Calculated properties

mTASK run on Pd9AuSn2 in No. 123, neutral Sn vacancy defect, calculated in a cell of 24 atoms finished: density of states within about 0.4 eV of the Fermi energy = 0.823 states/eV per atom
r2SCAN+rVV10 run on MgNi2Sb in No. 225, (110) surface, 4.3 Å thick film (remark: doubtful) finished: density of states within about 0.2 eV of the Fermi energy = 0.635 states/eV per atom